Simulation summary

In2O3 (Ia-3) with Nb on 3.12% of the In sites (9.5×10²⁰ cm⁻³), periodic array of neutral dopants, site beside 6 O, at the undoped r2SCAN lattice, site symmetry 2, no spin-orbit coupling
functional: LAK on r2SCAN geometries
remark: not checked against measurements; another form is close in energy, and other methods may prefer it
mean energy of the lowest Nb d level in the conduction band (above the valence band edge): 3.76 eV
bottom of the lowest Nb d level in the conduction band (above the valence band edge): 3.54 eV
top of the lowest Nb d level in the conduction band (above the valence band edge): 4.16 eV
filling of the lowest Nb d level in the conduction band: 1 %
share on Nb of the lowest Nb d level in the conduction band: 61 %